compound	symmetry	case	measured	functional	result
NaInZrF6	P312	on the lattice of NaInTiF6	-	DFT (PBEsol)	static εr 10
KSbTe2	R-3m	-	-	MVS	conduction-band effective mass 0.22 m0
Ba1 F4 Sr1	R-3m	-	-	PBEsol+D3	conduction-band effective mass 0.49 m0
V2O5	P-1	-	V2O5 (Pmmn): band gap 2.23 eV	optB86b-vdW	calculated bandgap 1.6 eV
Ca1 Te2	I4/mcm	-	-	hybrid DFT (HSE06)	calculated direct gap Eg,dir 1.908 eV
Br1 Te1 Y1	Pmmn	(001) plane strained biaxially by -1%	-	HSE06+D3	mean atomic volume 35 A^3/atom
F6 Rb1 Sb1	R-3	-	-	TASK	calculated bandgap 7.4 eV
Ag1 Br6 Na2 Y1	R3	-	-	DFT (PBEsol)	static εr 7
C2 Ge6 Pb1 Si7	Imm2	uniaxial strain ε = +0.8% along [001]	-	BEEF-vdW	calculated bandgap 0.0 eV
C1 Ge2 Sn1	P-4m2	using the SnSiGe2 cell parameters	-	DFT (r2SCAN)	density of states within about 0.2 eV of the Fermi energy 0.450 states/eV per atom
As1 I1 Zn2	I-42d	-	-	DFT (r2SCAN)	frequency of the highest optical mode at Γ in the computed cell 295.2 cm-1
Mg2NiN2	C2/m	-1.5% biaxial strain in the (001) plane	-	PET-MAD-S 1.6 (machine-learned potential)	E_strain 4.359 meV atom⁻¹; average in-plane stress (tensile positive) -4.038 GPa